First-principles data

Calculations on FrSnP (P63mc, no. 186) with r2SCAN+rVV10 yield a hole mass (in the ab plane) of 0.94 m_e and a hole mass (along c) of 0.14 m_e.

Calculations on CdGaSbS (R3m, no. 160) with r2SCAN+rVV10 yield a hole mass (in the ab plane) of 0.24 m_e and a hole mass (along c) of 2.1 m_e.